Computed values

formula; space group; case; functional; remark; result; experimental value
(11-20) NiCdZnSn surface; P3m1, No. 156; 4.2 Å film; PBE; -; work function 4.13 eV; -
YScF6; Fm-3m, No. 225; titanium replacing yttrium (TiY), 1 in 4; PBE; -; "net spin moment of the cell 1 μB; largest spin moment on one atom 0.792 μB"; -
HfZrCN; R3m; Ge substituting for C, 1 in 7; r²SCAN; -; "lattice constant a 3.308 Å; lattice constant c 16.18 Å; mean distance from the doped site to its 6 nearest neighbours 2.497 Å; change in volume per atom 4.048 %"; -
Al2O3 (aluminum oxide); R3m, No. 160; (11-20) face, 9.1 Å film; LDA; -; electron affinity 3.75 eV; Al2O3 (phase not stated): electron affinity 1.92 eV
Lu3AlO6; R-3, No. 148; -; LDA; -; formation energy -3.82 eV/atom; -
HfZrN2; P-6m2, No. 187; neutral zirconium-site vacancy (VZr), 36-atom cell, from the pure elements; PET-OMat-S (machine-learned potential); -; formation energy 3.68 eV; -
Zn5S3Te2; C2, No. 5; -; PBEsol; -; "computed widest gap near the Fermi level 1.477 eV; computed gap between filled and empty levels 1.477 eV"; -
(001) rock salt magnesium sulfide surface; -; 7.8 Å film; HSE06@PBE; -; computed smallest direct gap 4.313 eV; -
(111) LaIn3 surface; Pm-3m, No. 221; 5.5 Å film; SevenNet-0 (machine-learned potential); -; surface energy 0.53 J/m2; -
In4GaSb5; Imm2; -; PBE; doubtful: it includes the strain energy of another functional's geometry; formation energy -0.11 eV/atom; -
tetrataenite (NiFe); -; neutral oxygen in an interstitial position (O(i)), 32-atom cell, Fe-rich; PBEsol; -; formation energy 0.39 eV; -
MoSeTe; Pnma; sheet, 2 layers; PBE+D3(BJ); doubtful; density of states within about 0.2 eV of the Fermi level 0.230 states/eV per atom; -